## zircon-type HfSiO4, H interstitial (H_{i}), charge 0, spin 1/2, about C2 symmetry, nucleus: Si with 4 O at 1.63 to 1.64 Å, 1.91 Å from the atom with the most spin, mean of 2 alike
PBEsol on HSE06 geometries results
remark: this charge is never the stable one
spin-up minus spin-down electron count in the atom's Voronoi cell: 0.006 electrons

## amorphous SiO2 with 4.1×10¹⁴ OH/cm², reaction O-H* + Mo(C6H6)2 → O-Mo(C6H6)(C6H6·H)* at a full inhibitor layer of acetic acid (bound by AcOH + OH* → C2H3O2* + H2O; 3.4 per nm²), lateral cell area 1.45 nm², under 10 Pa of gas
transition-state theory on rev-vdW-DF2//r²SCAN+rVV10 results
remark: not checked against measurements; one patch of a glass that a learned potential made; the slab has a lower form; with estimated vibrations
log k (base 10, k in s⁻¹) for the surface reaction from the adsorbed state at 250 °C: -12.1

## gas-phase dissociative ionization e⁻ + GaCl2(OMe) → GaCl(OMe)⁺ + Cl + 2 e⁻
ωB97M-V//ωB97X-D3(BJ) results
remark: not checked against measurements
thermodynamic threshold (T = 0 K): 11.97 eV

## V2N [P-31m], substitutional W on the vanadium site (W_{V})
DFT (r2SCAN) results
remark: not checked against measurements
defect formation energy of dissolved W, chemical potentials fixed by bulk W and bulk V: 1.43 eV

## rutile TiO2, substitutional Ga on the Ti site (GaTi), charge +1, spin 1, about Cs symmetry, nucleus: O with 3 Ti at 1.92 to 2.09 Å, 2.71 Å from the atom with the most spin, mean of 2 alike
r²SCAN on HSE06 geometries results
¹⁷O nuclear quadrupole coupling e²Qq/h: -1.57 MHz
spin-up minus spin-down electron count in the atom's Voronoi cell: 0.079 electrons

## isolated system of one neutral chromium atom and one neutral rhodium atom, lowest unrestricted SCF solution located
scalar-relativistic r²SCAN results
net number of unpaired spins at a separation of 0.6 Å: 3
net number of unpaired spins at a separation of 0.7 Å: 3
net number of unpaired spins at a separation of 0.8 Å: 3
net number of unpaired spins at a separation of 0.9 Å: 3
net number of unpaired spins at a separation of 1 Å: 3
net number of unpaired spins at a separation of 1.1 Å: 3

## aniline adsorbed on Ru(0001), with a quarter layer of O in hcp hollows (2×2), coverage 0.99 per nm², intact
vdW-DF2 results
remark: not checked against measurements
adsorption energy, defined as E(adsorbate/surface) − E(surface) − E(free adsorbate): -1.25 eV

## C2H4* on Ir(111)
optB88-vdW//rev-vdW-DF2 results
remark: the same calculation in rev-vdW-DF2 missed its lab check
energy of adsorption (negative = exothermic): -1.35 eV
energy of formation from CH4(g) and H2(g): 0.97 eV

## NiAl [Pm-3m], Ga diffusion by exchange with a vacancy, on the Ni sublattice, in a pair with one Ni vacancy
optB86b-vdW on r²SCAN geometries results
remark: the same calculation in r2SCAN missed its lab check; an upper bound
diffusion activation energy at constant vacancy concentration: 2.48 eV

## single layer of NbOI2-type NbOCl2, +4% in-plane biaxial strain, relaxed starting from a polar phase
DFT (PBEsol) results
remark: not checked against measurements
2D stress along the metal-oxygen chain axis (positive if tensile): 3.17 N/m
2D stress along the halogen-bridged axis (positive if tensile): 2.73 N/m

## reaction Rh(acac)(CO)2(g) + 6 H2O(g) → Rh(s) + 3 CO2(g) + 4 CO(g) + 19/2 H2(g), acac: acetylacetonate
ωB97M-V with measured sublimation enthalpies results
remark: this method missed its lab check
enthalpy of reaction at 298 K: 4.83 eV

## surface step Al(acac)Cl2(ads) → Al(acac)Cl(ads) + Cl(ads) on IrAl(110) (Al/Ir termination), acac: acetylacetonate
RPBE//rev-vdW-DF2 results
remark: this method puts whole depositions too far uphill
reaction energy relative to isolated adsorbed species, without coadsorbate interactions: -0.33 eV

## amorphous oxide with a metal composition of In:Ga:Zn = 5:1:6, O atom (bonded to 3 In and 1 Zn; 2.70 Å from the defect) at an O vacancy holding one H (charge -1; as H on metal; the missing O was bonded to 2 In and 2 Zn; nearest metals Zn at 1.9 Å, In at 2.1 Å, In at 2.1 Å, Zn at 2.5 Å and In at 3.2 Å)
DFT (r2SCAN) results
remark: not checked against measurements; a learned potential made the glass; it may ionize in a larger cell; metals trap two of the electrons, and in HSE06 such forms are almost never as stable as charge +1; without the cell's charged background, about 0.2 eV higher per unit of positive charge; with the core hole its sign may differ
O 1s binding energy shift without final-state effects, relative to the O average in the defect-free film: 0.28 eV
initial-state contribution to the O 1s binding energy shift, referenced to the same atom with no defect present: 0.04 eV

## amorphous oxide with a metal composition of In:Ga:Zn = 2:1:2, O atom (bonded to 2 Ga and 2 Zn; 2.53 Å from the defect) at interstitial H (charge -1; as a hydroxyl; nearest metals Zn at 2.4 Å, Ga at 2.5 Å, Ga at 2.6 Å, In at 2.8 Å and Ga at 2.8 Å)
DFT (r2SCAN) results
remark: such values missed their lab check; a learned potential made the glass; the structure isn't a minimum in HSE06; it may ionize in a larger cell; metals trap two of the electrons, and in HSE06 such forms are almost never as stable as charge +1; includes a lasting rearrangement of the glass
¹⁷O quadrupole coupling C_Q (eQV_zz/h): 2.64 MHz
η (EFG): 0.36

## breakup of the free negative ion InBr2I⁻ into InBr2⁻ and I fragments
ωB97M-V//ωB97X-D3(BJ) results
remark: not checked against measurements
dissociation energy (T = 0 K): 1.66 eV

## amorphous In-Ga oxide (In:Ga = 3:1), O atom (bonded to 4 In; 3.51 Å from the defect) at interstitial H (charge -1; as a hydroxyl; nearest metals In at 2.6 Å, Ga at 2.6 Å, In at 2.8 Å, In at 2.8 Å and In at 3.1 Å)
DFT (r2SCAN) results
remark: such values missed their lab check; a learned potential made the glass; it may ionize in a larger cell; metals trap two of the electrons, and in HSE06 such forms are almost never as stable as charge +1; includes a lasting rearrangement of the glass
¹⁷O quadrupole coupling C_Q (eQV_zz/h): 1.84 MHz
η (EFG): 0.78